r2SCAN meta-GGA predicts that ScCu3Se3 [R-3] (external pressure of 15 GPa) has a relative volume change of -14.01 %.
MACE-MPA-0 (machine-learned potential) gives Mn5ZnO8 [F-43m] a lowest zone-center optical phonon frequency (negative if imaginary) of -310.2 cm-1.